Computed values

When Ba-site-substituted BaTiO₃ in the perovskite structure (2 Pb per 8 f.u.) (quasi-random site occupation (one cell), zero-stress geometry) is calculated with HSE06 on r²SCAN+rVV10 geometries (remark: not checked against measurements), the energy with respect to 0.75 BaTiO₃ + 0.25 PbTiO₃ in their perovskite phases is 27.3 meV per formula unit.